Simulation summary

## In2Ga3Al3N8 (Pm), Pm order with 43% unlike pairs
LAK results
remark: doubtful: it includes the strain energy of another functional's geometry
ΔE relative to the Pm ordered structure (60% unlike pairs): 4.834 meV per atom